Simulation summary

S_i diffusion in HfO2 [Pca2_1] (path: the lowest for long-range travel along one line, charge +2) was studied in r²SCAN (remark: a rival form or path lies close; not checked against measurements), where its activation energy for migration under hydrostatic strain, volume change -1.5% equals 1.092 eV, its activation energy for migration under hydrostatic strain, volume change +1.5% equals 0.918 eV, its activation energy for migration under -2% biaxial strain in the (001) plane equals 1.300 eV, its activation energy for migration under +2% biaxial strain in the (001) plane equals 0.645 eV, its migration energy at -1% strain under uniaxial stress along [100] equals 1.123 eV and its migration energy at +1% strain under uniaxial stress along [100] equals 0.878 eV.

Within r²SCAN, H_i diffusion in HfZrO4 [Pc] (an ordered alloy, path: the lowest for long-range travel within one plane, charge +1) (remark: a rival form or path lies close; not checked against measurements) is found to have an activation energy for migration under hydrostatic strain, volume change -1.5% of 0.851 eV, an activation energy for migration under hydrostatic strain, volume change +1.5% of 0.826 eV, an activation energy for migration under -2% biaxial strain in the (001) plane of 0.913 eV, an activation energy for migration under +2% biaxial strain in the (001) plane of 0.732 eV, a migration energy at -1% strain under uniaxial stress along [100] of 0.859 eV and a migration energy at +1% strain under uniaxial stress along [100] of 0.817 eV.

H_i diffusion in WC-type TaN (path: the lowest for long-range travel along one line) was studied in GGA-PBEsol (remark: a doubtful electronic state; not checked against measurements), where its activation energy for migration under hydrostatic strain, volume change -1.5% equals 1.524 eV, its activation energy for migration under hydrostatic strain, volume change +1.5% equals 1.548 eV, its activation energy for migration under -2% biaxial strain in the (001) plane equals 1.319 eV, its activation energy for migration under +2% biaxial strain in the (001) plane equals 1.706 eV, its migration energy at -1% strain under uniaxial stress along [100], most favorable orientation equals 1.486 eV and its migration energy at +1% strain under uniaxial stress along [100], most favorable orientation equals 1.537 eV.

Within r²SCAN, Pt_i diffusion in diamond-cubic Ge [Fd-3m] (path: the lowest for long-range travel, charge 0) (remark: this method missed its lab check) is found to have an activation energy for migration under hydrostatic strain, volume change -1.5% of 0.485 eV, an activation energy for migration under hydrostatic strain, volume change +1.5% of 0.522 eV, a diffusion barrier with -2% equibiaxial strain applied in the (001) plane (most favourable orientation) of 0.443 eV, a diffusion barrier with +2% equibiaxial strain applied in the (001) plane (most favourable orientation) of 0.503 eV, a migration energy at -1% strain under uniaxial stress along [110], most favorable orientation of 0.466 eV and a migration energy at +1% strain under uniaxial stress along [110], most favorable orientation of 0.488 eV.

Within GGA-PBEsol, He_i diffusion in fcc Cu (path: the lowest for long-range travel) (remark: this method missed its lab check) is found to have an activation energy for migration under hydrostatic strain, volume change -1.5% of 0.059 eV, an activation energy for migration under hydrostatic strain, volume change +1.5% of 0.065 eV, a diffusion barrier with -2% equibiaxial strain applied in the (111) plane (most favourable orientation) of 0.044 eV, a diffusion barrier with +2% equibiaxial strain applied in the (111) plane (most favourable orientation) of 0.046 eV, a migration energy at -1% strain under uniaxial stress along [100], most favorable orientation of 0.062 eV and a migration energy at +1% strain under uniaxial stress along [100], most favorable orientation of 0.063 eV.

Al_i diffusion in anatase TiO2 [I4_1/amd] (path: the lowest for long-range travel, charge +3) was studied in r²SCAN (remark: not checked against measurements), where its activation energy for migration under hydrostatic strain, volume change -1.5% equals 1.090 eV, its activation energy for migration under hydrostatic strain, volume change +1.5% equals 1.114 eV, its activation energy for migration under -2% biaxial strain in the (001) plane equals 1.161 eV, its activation energy for migration under +2% biaxial strain in the (001) plane equals 1.082 eV, its migration energy at -1% strain under uniaxial stress along [100], most favorable orientation equals 1.066 eV and its migration energy at +1% strain under uniaxial stress along [100], most favorable orientation equals 1.050 eV.

Within r²SCAN, Ca migration by the interstitial mechanism in monoclinic ZrO2 [P21/c] (path: the lowest for long-range travel within one plane, charge +2) (remark: a rival form or path lies close; not checked against measurements) is found to have an activation energy for migration under hydrostatic strain, volume change -1.5% of 2.234 eV, an activation energy for migration under hydrostatic strain, volume change +1.5% of 2.008 eV, an activation energy for migration under -2% biaxial strain in the (001) plane of 2.153 eV, an activation energy for migration under +2% biaxial strain in the (001) plane of 2.100 eV, a migration energy at -1% strain under uniaxial stress along [100] of 2.156 eV and a migration energy at +1% strain under uniaxial stress along [100] of 2.124 eV.

Zn-vacancy-assisted migration of Zn-site Si in wurtzite ZnO (path: the lowest for long-range travel within one plane, charge 0) was studied in r²SCAN (remark: a rival form or path lies close; not checked against measurements), where its activation energy for migration under hydrostatic strain, volume change -1.5% equals 2.528 eV, its activation energy for migration under hydrostatic strain, volume change +1.5% equals 2.613 eV, its activation energy for migration under -2% biaxial strain in the (001) plane equals 2.535 eV, its activation energy for migration under +2% biaxial strain in the (001) plane equals 2.587 eV, its migration energy at -1% strain under uniaxial stress along [100], most favorable orientation equals 2.560 eV and its migration energy at +1% strain under uniaxial stress along [100], most favorable orientation equals 2.580 eV.

Ni_i diffusion in wurtzite AlN [P6_3mc] (path: the lowest for long-range travel within one plane, charge +2) was studied in r²SCAN (remark: the supercell may bias an open shell's anisotropy; a doubtful electronic state; not checked against measurements), where its activation energy for migration under hydrostatic strain, volume change -1.5% equals 2.005 eV, its activation energy for migration under hydrostatic strain, volume change +1.5% equals 1.792 eV, its activation energy for migration under -2% biaxial strain in the (001) plane equals 1.696 eV, its activation energy for migration under +2% biaxial strain in the (001) plane equals 1.976 eV, its migration energy at -1% strain under uniaxial stress along [100], most favorable orientation equals 1.863 eV and its migration energy at +1% strain under uniaxial stress along [100], most favorable orientation equals 1.921 eV.

Within r²SCAN, Au_i diffusion in beta-Si3N4 [P6_3/m] (path: the lowest for long-range travel along one line, charge +1) (remark: not checked against measurements) is found to have an activation energy for migration under hydrostatic strain, volume change -1.5% of 0.219 eV, an activation energy for migration under hydrostatic strain, volume change +1.5% of 0.215 eV, an activation energy for migration under -2% biaxial strain in the (001) plane of 0.253 eV, an activation energy for migration under +2% biaxial strain in the (001) plane of 0.184 eV, a migration energy at -1% strain under uniaxial stress along [100] of 0.217 eV and a migration energy at +1% strain under uniaxial stress along [100] of 0.208 eV.

Zn_i diffusion in diamond cubic Si (path: the lowest for long-range travel, charge +2) was studied in r²SCAN (remark: this method missed its lab check), where its activation energy for migration under hydrostatic strain, volume change -1.5% equals 0.388 eV, its activation energy for migration under hydrostatic strain, volume change +1.5% equals 0.319 eV, its diffusion barrier with -2% equibiaxial strain applied in the (001) plane (most favourable orientation) equals 0.415 eV, its diffusion barrier with +2% equibiaxial strain applied in the (001) plane (most favourable orientation) equals 0.301 eV, its migration energy at -1% strain under uniaxial stress along [110], most favorable orientation equals 0.360 eV and its migration energy at +1% strain under uniaxial stress along [110], most favorable orientation equals 0.334 eV.

Within GGA-PBEsol, H migration by the interstitial mechanism in C54 TiSi2 [Fddd] (path: the lowest for long-range travel along one line) (remark: a rival form or path lies close; not checked against measurements) is found to have an activation energy for migration under hydrostatic strain, volume change -1.5% of 0.454 eV, an activation energy for migration under hydrostatic strain, volume change +1.5% of 0.428 eV, an activation energy for migration under -2% biaxial strain in the (001) plane of 0.513 eV, an activation energy for migration under +2% biaxial strain in the (001) plane of 0.381 eV, a migration energy at -1% strain under uniaxial stress along [100] of 0.470 eV and a migration energy at +1% strain under uniaxial stress along [100] of 0.413 eV.

Within r²SCAN, Y-vacancy-assisted migration of Y-site Si in cubic Y2O3 [Ia-3] (path: the lowest for long-range travel, charge -2) (remark: a rival form or path lies close; not checked against measurements) is found to have an activation energy for migration under hydrostatic strain, volume change -1.5% of 2.689 eV, an activation energy for migration under hydrostatic strain, volume change +1.5% of 2.885 eV, a diffusion barrier with -2% equibiaxial strain applied in the (001) plane (most favourable orientation) of 2.557 eV, a migration energy at -1% strain under uniaxial stress along [110], most favorable orientation of 2.742 eV and a migration energy at +1% strain under uniaxial stress along [110], most favorable orientation of 2.893 eV.

Within r²SCAN, O-vacancy-assisted migration of O-site C in wurtzite BeO [P6_3mc] (path: the lowest for long-range travel within one plane, charge 0) (remark: a rival form or path lies close; not checked against measurements) is found to have an activation energy for migration under hydrostatic strain, volume change -1.5% of 3.150 eV, an activation energy for migration under hydrostatic strain, volume change +1.5% of 2.978 eV, an activation energy for migration under -2% biaxial strain in the (001) plane of 3.263 eV, an activation energy for migration under +2% biaxial strain in the (001) plane of 2.816 eV, a migration energy at -1% strain under uniaxial stress along [100], most favorable orientation of 3.072 eV and a migration energy at +1% strain under uniaxial stress along [100], most favorable orientation of 2.996 eV.

Br_i diffusion in monoclinic Ga2O3 (path: the lowest for long-range travel along one line, charge +1) was studied in r²SCAN (remark: not checked against measurements), where its activation energy for migration under hydrostatic strain, volume change -1.5% equals 0.076 eV, its activation energy for migration under hydrostatic strain, volume change +1.5% equals 0.158 eV, its activation energy for migration under +2% biaxial strain in the (001) plane equals 0.162 eV, its migration energy at -1% strain under uniaxial stress along [100] equals 0.188 eV and its migration energy at +1% strain under uniaxial stress along [100] equals 0.046 eV.

Al_i diffusion in alpha-GaN (path: the lowest for long-range travel within one plane, charge +1) was studied in r²SCAN (remark: a rival form or path lies close; not checked against measurements), where its activation energy for migration under hydrostatic strain, volume change -1.5% equals 1.525 eV, its activation energy for migration under hydrostatic strain, volume change +1.5% equals 1.507 eV, its activation energy for migration under -2% biaxial strain in the (001) plane equals 1.660 eV, its activation energy for migration under +2% biaxial strain in the (001) plane equals 1.372 eV, its migration energy at -1% strain under uniaxial stress along [100], most favorable orientation equals 1.507 eV and its migration energy at +1% strain under uniaxial stress along [100], most favorable orientation equals 1.483 eV.